Relaxed structures from a DFT study of the gas-phase abstraction Al(C2H5)3 + H → Al(CH3CH)(C2H5)2 + H2

They can include metastable forms and fragments. Learned potentials proposed many of the starting structures.

The reactants' complex (1 Al, 6 C and 16 H atoms, doublet), relaxed in ωB97X-D3(BJ):
23
pbc="F F F"
Al -0.837 0.504 0.357
C 1.463 -0.11 0.825
H 1.158 -0.498 1.805
H 1.519 -0.843 0.012
C 2.272 1.138 0.756
H 3.304 0.934 1.107
H 1.861 1.924 1.41
H 2.343 1.526 -0.27
C -0.509 1.482 -1.322
H 0.08 2.395 -1.127
H -1.5 1.852 -1.653
C 0.127 0.66 -2.452
H -0.46 -0.247 -2.672
H 0.218 1.224 -3.396
H 1.143 0.319 -2.188
C -1.559 -1.327 0.278
H -2.619 -1.222 -0.032
H -1.082 -1.889 -0.546
C -1.489 -2.131 1.583
H -1.99 -3.112 1.512
H -0.445 -2.332 1.882
H -1.958 -1.586 2.42
H -1.039 1.34 1.711
